Simulation summary

Formula, Case, Theory, Remark, Result
an isolated pair of neutral Xe and W atoms, "lowest electronic state found, head-on collision, by centre-of-mass energy", scalar-relativistic LDA, "not checked against measurements; lacks spin-orbit coupling, which matters here", classical turning point at 1 eV 2.346 Å; classical turning point at 3 eV 2.107 Å; classical turning point at 10 eV 1.843 Å; classical turning point at 30 eV 1.582 Å; classical turning point at 100 eV 1.280 Å
isolated neutral Li–O diatomic system, "lowest electronic state found, head-on collision, by centre-of-mass energy", scalar-relativistic PBE0, not checked against measurements, classical turning point at 1000 eV 0.1554 Å; classical turning point at 3000 eV 0.0748 Å
isolated neutral O–Ca diatomic system, "lowest electronic state found, head-on collision, by centre-of-mass energy", scalar-relativistic PBE0, not checked against measurements, classical turning point at 1000 eV 0.3544 Å; classical turning point at 3000 eV 0.2174 Å
isolated neutral Sn–La diatomic system, "lowest electronic state found, head-on collision, by centre-of-mass energy", scalar-relativistic CCSD(T), not checked against measurements, classical turning point at 1 eV 2.226 Å; classical turning point at 100 eV 1.292 Å; classical turning point at 300 eV 1.010 Å; classical turning point at 1000 eV 0.742 Å; classical turning point at 3000 eV 0.534 Å
isolated neutral He–Ag diatomic system, "lowest electronic state found, head-on collision, by centre-of-mass energy", scalar-relativistic Hartree-Fock, not checked against measurements, classical turning point at 1000 eV 0.2756 Å; classical turning point at 3000 eV 0.1552 Å
isolated neutral Lu–Os diatomic system, "lowest electronic state found, head-on collision, by centre-of-mass energy", scalar-relativistic MP2, "not checked against measurements; lacks spin-orbit coupling, which matters here", classical turning point at 30 eV 1.393 Å; classical turning point at 100 eV 1.180 Å
isolated neutral Sb–Os diatomic system, "lowest electronic state found, head-on collision, by centre-of-mass energy", scalar-relativistic Hartree-Fock, "not checked against measurements; lacks spin-orbit coupling, which matters here", classical turning point at 3 eV 2.053 Å; classical turning point at 10 eV 1.815 Å; classical turning point at 30 eV 1.568 Å; classical turning point at 100 eV 1.271 Å; classical turning point at 300 eV 1.008 Å
isolated neutral P–Xe diatomic system, "lowest electronic state found, head-on collision, by centre-of-mass energy", scalar-relativistic MP2, not checked against measurements, classical turning point at 1000 eV 0.578 Å
isolated neutral Al–P diatomic system, "lowest electronic state found, head-on collision, by centre-of-mass energy", scalar-relativistic r2SCAN, not checked against measurements, classical turning point at 1 eV 1.679 Å; classical turning point at 3 eV 1.581 Å; classical turning point at 10 eV 1.395 Å; classical turning point at 30 eV 1.142 Å; classical turning point at 100 eV 0.833 Å; classical turning point at 300 eV 0.605 Å
isolated neutral He–Pd diatomic system, "lowest electronic state found, head-on collision, by centre-of-mass energy", scalar-relativistic MP2, not checked against measurements, classical turning point at 1 eV 1.456 Å; classical turning point at 3 eV 1.278 Å; classical turning point at 10 eV 1.064 Å; classical turning point at 30 eV 0.851 Å; classical turning point at 100 eV 0.621 Å; classical turning point at 300 eV 0.4404 Å
isolated neutral He–B diatomic system, "lowest electronic state found, head-on collision, by centre-of-mass energy", scalar-relativistic LDA, not checked against measurements, classical turning point at 1 eV 1.372 Å; classical turning point at 3 eV 1.029 Å; classical turning point at 10 eV 0.752 Å; classical turning point at 30 eV 0.557 Å; classical turning point at 100 eV 0.3631 Å; classical turning point at 300 eV 0.2066 Å
an isolated pair of neutral V and Hg atoms, "lowest electronic state found, head-on collision, by centre-of-mass energy", scalar-relativistic Hartree-Fock, not checked against measurements, classical turning point at 1000 eV 0.649 Å; classical turning point at 3000 eV 0.4641 Å
pair of neutral Re atoms in vacuum, "lowest electronic state found, head-on collision, by centre-of-mass energy", scalar-relativistic ωB97M-V, not checked against measurements, classical turning point at 300 eV 0.985 Å; classical turning point at 1000 eV 0.762 Å; classical turning point at 3000 eV 0.580 Å
isolated neutral Ar–Cr diatomic system, "lowest electronic state found, head-on collision, by centre-of-mass energy", scalar-relativistic Hartree-Fock, not checked against measurements, classical turning point at 1 eV 2.303 Å; classical turning point at 3 eV 1.937 Å; classical turning point at 10 eV 1.598 Å; classical turning point at 30 eV 1.286 Å; classical turning point at 100 eV 0.949 Å; classical turning point at 300 eV 0.709 Å
isolated neutral Se–Br diatomic system, "lowest electronic state found, head-on collision, by centre-of-mass energy", scalar-relativistic r2SCAN, not checked against measurements, classical turning point at 1000 eV 0.613 Å; classical turning point at 3000 eV 0.4271 Å
an isolated pair of neutral Ge and As atoms, "lowest electronic state found, head-on collision, by centre-of-mass energy", scalar-relativistic LDA, not checked against measurements, classical turning point at 1 eV 1.642 Å; classical turning point at 3 eV 1.584 Å; classical turning point at 10 eV 1.452 Å; classical turning point at 30 eV 1.261 Å; classical turning point at 100 eV 1.012 Å; classical turning point at 300 eV 0.801 Å
isolated neutral Sc–Hf diatomic system, "lowest electronic state found, head-on collision, by centre-of-mass energy", scalar-relativistic ωB97M-V, not checked against measurements, classical turning point at 300 eV 0.837 Å; classical turning point at 1000 eV 0.610 Å; classical turning point at 3000 eV 0.4361 Å
isolated neutral Pd–Sb diatomic system, "lowest electronic state found, head-on collision, by centre-of-mass energy", scalar-relativistic Hartree-Fock, not checked against measurements, classical turning point at 1000 eV 0.717 Å; classical turning point at 3000 eV 0.518 Å
isolated neutral Te–I diatomic system, "lowest electronic state found, head-on collision, by centre-of-mass energy", scalar-relativistic PBE0, not checked against measurements, classical turning point at 1000 eV 0.747 Å; classical turning point at 3000 eV 0.536 Å
isolated neutral Xe–Hf diatomic system, "lowest electronic state found, head-on collision, by centre-of-mass energy", scalar-relativistic Hartree-Fock, "not checked against measurements; lacks spin-orbit coupling, which matters here", classical turning point at 1 eV 2.899 Å; classical turning point at 3 eV 2.417 Å; classical turning point at 10 eV 2.005 Å; classical turning point at 30 eV 1.660 Å; classical turning point at 100 eV 1.304 Å
isolated neutral O–Cs diatomic system, "lowest electronic state found, head-on collision, by centre-of-mass energy", scalar-relativistic CCSD(T), not checked against measurements, classical turning point at 1 eV 1.596 Å; classical turning point at 3 eV 1.509 Å; classical turning point at 10 eV 1.349 Å; classical turning point at 30 eV 1.163 Å; classical turning point at 100 eV 0.935 Å; classical turning point at 300 eV 0.704 Å
isolated neutral P–Os diatomic system, "lowest electronic state found, head-on collision, by centre-of-mass energy", scalar-relativistic ωB97M-V, not checked against measurements, classical turning point at 1000 eV 0.577 Å; classical turning point at 3000 eV 0.4062 Å
an isolated pair of neutral Zn and Ir atoms, "lowest electronic state found, head-on collision, by centre-of-mass energy", scalar-relativistic CCSD(T), "not checked against measurements; lacks spin-orbit coupling, which matters here; less sure, as one determinant describes the pair poorly", classical turning point at 1 eV 1.956 Å; classical turning point at 3 eV 1.802 Å; classical turning point at 10 eV 1.607 Å; classical turning point at 30 eV 1.376 Å
an isolated pair of neutral Cs and Re atoms, "lowest electronic state found, head-on collision, by centre-of-mass energy", scalar-relativistic MP2, "not checked against measurements; lacks spin-orbit coupling, which matters here; less sure, as one determinant describes the pair poorly", classical turning point at 1 eV 2.617 Å; classical turning point at 3 eV 2.158 Å; classical turning point at 10 eV 1.833 Å